Task: estimate the r2SCAN result for a defect pair of boron replacing silicon and arsenic replacing silicon in alpha-quartz SiO2.
Answer: metastable charge-state transition level (0/-) referenced to the VBM 4.47 eV

Q: What does HSE06 give for an oxygen vacancy in sapphire (Al2O3)?
A: The metastable charge-state transition level (0/-) referenced to the VBM is 7.91 eV, the metastable charge-state transition level (0/-) under the CBM is 0.19 eV, the metastable charge-state transition level (-/2-) referenced to the VBM is 7.86 eV and the metastable charge-state transition level (-/2-) under the CBM is 0.25 eV.